Computed values

Q: What does r²SCAN give for the La-Pt-Ga compound La2PtGa (space group P21/m, No. 11)?
A: The unit cell dimension a is 6.145 angstrom, the cell parameter along the b axis is 4.400 angstrom and the lattice parameter c is 8.517 angstrom.

Q: What does GGA-PBEsol give for a (100) thin film of Mg-Pt compound Mg3Pt7 (about 14 Å thick ({110} on the underlying cubic axes))?
A: The unit cell dimension a is 3.937 angstrom, the cell parameter along the b axis is 5.529 angstrom, the mean NN distance is 2.689 angstrom and the thickness t measured between outermost atomic centres is 12.43 angstrom.